With rev-vdW-DF2, we obtain for a sheet of In3GaSe3S [Cm] (2 layers) a hole conductivity effective mass (directional harmonic mean) of 2.094 mₑ.

Calculations on YGaIn₄N₆ [P-3m1] with DFT (PBEsol) (remark: doubtful) yield a hole conductivity effective mass (directional harmonic mean) of 1.314 mₑ.

Calculations on SnSiGe₂O₈ [C2] with DFT (PBEsol) yield a hole conductivity effective mass (directional harmonic mean) of 3.353 mₑ, a modulus of rigidity (Hill average) of 19.41 GPa, a VRH-averaged elastic modulus E of 39.93 GPa, an ω_max(Γ) of the simulation cell of 1028 cm-1, an energy of mixing ΔE_mix (reference states: SnSi₃O₈ and SnGe₃O₈, both in space group C2) of 4.497 meV per atom and a polycrystalline Poisson's ratio ν (Hill average) of 0.028.

With BLYP, we obtain for In₂Sc₅N₇ [C2/m] a hole conductivity effective mass (directional harmonic mean) of 0.882 mₑ.

Calculations on Na₃Ag₂Cl₅ [C2/m] with DFT (PBE) (remark: doubtful) yield a hole conductivity effective mass (directional harmonic mean) of 2.467 mₑ.

Calculations on Sn₂SiGeO₈ [Immm] with DFT (PBEsol) yield a hole conductivity effective mass (directional harmonic mean) of 1.504 mₑ, a modulus of rigidity (Hill average) of 104.2 GPa, a VRH-averaged elastic modulus E of 266.4 GPa and an ω_max(Γ) of the simulation cell of 773.8 cm-1.

With DFT (PBEsol), we obtain for In₂Al₃Ga₃As₈ [C2] a hole conductivity effective mass (directional harmonic mean) of 0.111 mₑ and an energy of mixing ΔE_mix (reference states: InGa₃As₄ and InAl₃As₄, both in space group Amm2) of 2.072 meV per atom.

With DFT (r2SCAN), we obtain for Cs₂PbGeCl₆ [Fm-3m] a hole conductivity effective mass (directional harmonic mean) of 0.138 mₑ.

With PBE+D3(BJ), we obtain for a free-standing 2D crystal of W₂S₃Se [Cm] (2-layer slab) a hole conductivity effective mass (directional harmonic mean) of 1.025 mₑ.

With DFT (PBE), we obtain for Zn₂Ge₂As₃P [C2] (remark: doubtful: the gap is so narrow that the bands may be inverted) a hole conductivity effective mass (directional harmonic mean) of 0.057 mₑ.

With DFT (PBE), we obtain for SnGeSi₁₄ [Cm] a hole conductivity effective mass (directional harmonic mean) of 0.217 mₑ.

Calculations on a free-standing 2D crystal of ScAgP₂S₆ [P-31c] (2-layer slab) with DFT (r2SCAN) (remark: doubtful) yield a hole conductivity effective mass (directional harmonic mean) of 2.583 mₑ.

Calculations on Sc₂Ge₂SeS₄ [P3m1] with DFT (LDA) yield a hole conductivity effective mass (directional harmonic mean) of 0.473 mₑ.

Calculations on In₂SeS [P6₃mc] with rVV10 (remark: doubtful: the gap is so narrow that the bands may be inverted) yield a hole conductivity effective mass (directional harmonic mean) of 0.162 mₑ.

Calculations on β-Sn₃N₄ with DFT (PBE) (remark: doubtful) yield a hole conductivity effective mass (directional harmonic mean) of 3.315 mₑ.

Calculations on Sc₄Pd₃PtSb₄ [P-43m] with DFT (r2SCAN) (remark: doubtful: the gap is so narrow that the bands may be inverted) yield a hole conductivity effective mass (directional harmonic mean) of 0.253 mₑ.